DFT results

LaOCl (001) [P4/nmm] deposited on Cu2O (110) [Pn-3m]
functional: r2SCAN+rVV10
shortest interatomic distance across the interface: 2.20 Å
interface dipole: -0.904 eV

Sn (110) [I41/amd] deposited on Cu2MgSiS4 (010) [Pmn21]
functional: r2SCAN+rVV10
shortest interatomic distance across the interface: 2.62 Å
interface dipole: -0.164 eV

Pm-3m CoAl(110) on Pnma CaSnO3(001)
functional: r2SCAN+rVV10
shortest interatomic distance across the interface: 1.89 Å
interface dipole: 1.43 eV

Fm-3m Cu(111) on P21/c PrCuS2(001)
functional: r2SCAN+rVV10
shortest interatomic distance across the interface: 2.21 Å
interface dipole: 0.383 eV

P63/mmc Zr(10-11) on R-3m RbTbS2(10-14)
functional: r2SCAN+rVV10
shortest interatomic distance across the interface: 2.59 Å
interface dipole: 1.61 eV

Sr2ZnN2 (001) [I4/mmm] deposited on InAs (100) [F-43m]
functional: r2SCAN+rVV10
shortest interatomic distance across the interface: 1.82 Å
interface dipole: -3.38 eV

YB4 (001) [P4/mbm] deposited on CaWO4 (001) [I41/a]
functional: r2SCAN+rVV10
shortest interatomic distance across the interface: 2.16 Å
interface dipole: -0.376 eV

R-3m Bi3Se4(0001) on F-43m SiC(110)
functional: r2SCAN+rVV10
shortest interatomic distance across the interface: 2.31 Å
interface dipole: 0.0692 eV